DFT results

At the the study of a defect in DD-RSH-CAM (with r2SCAN+rVV10's lattice and size correction) level, the In(Sn) defect in ZnIn2SnAs4 (space group I-42m, #121) shows an EA − E_VBM of the defect (DD-RSH-CAM) of 0.20 eV and a distance of the deepest charge transition level from the closer band edge, calculated with DD-RSH-CAM of 0.20 eV. According to r2SCAN+rVV10, In2Te (space group P-3m1, #164) has a shear modulus μ of 18 GPa and an E-modulus of 44 GPa. According to r2SCAN, against HSE06's band edges, the Al(Ti) defect in Ti2ON2 (space group P1, #1) has a donor level below the CBM of 1.05 eV, an ionization energy of the deepest defect level, measured from the nearer band edge of 1.05 eV and an EA − EV of the dopant of 1.05 eV. According to r2SCAN, the (51-1) surface of Cu8Mg4Ge4NTe15 (space group Cm) has a γ_surf of 0.37 J m-2. According to the study of a defect (r2SCAN, against HSE06's band edges), the Pd(Al) defect in Ga3AlN4 (space group Pm, #6) has an energy of formation of the defect with the Fermi energy at the gap centre, in the growth limit that favours it of 6.03 eV. At the r2SCAN level, Hf4NbC4 (space group I4/m, #87) shows an incompressibility of 213 GPa. At the r2SCAN+rVV10 level, the (110) surface of zinc-blende AlP (space group F-43m) shows an electron affinity (semilocal DFT) of 4.13 eV and a depth of the valence band maximum below the vacuum level in semilocal DFT of 5.94 eV. At the r2SCAN+rVV10 level, the neutral V(Te) defect in La2SbTe3 (space group P-4m2, #115) shows a net magnetic moment of the vacancy supercell relative to the pristine supercell of 0.00 Bohr magnetons. According to r2SCAN, HfIn (space group P4/mmm) has an incompressibility of 107 GPa. According to RPBE, ZnInGeAs3 (space group Cm) has a hydrogen adsorption energy minus nitrogen adsorption energy calculated with the RPBE functional of -1.49 eV. According to PBEsol, TiNb5C5 (space group Cm) has a mass density of 7.34 g cm⁻³, a ΔE vs. competing phases of -24 meV atom⁻¹ and a total DOS at the Fermi energy of 0.30 per eV per atom. At the r2SCAN level, Fe6AlGe (space group P4/mmm, #123) shows a mass density of 7.87 g cm⁻³ and an E_coh per atom of 4.46 eV atom⁻¹.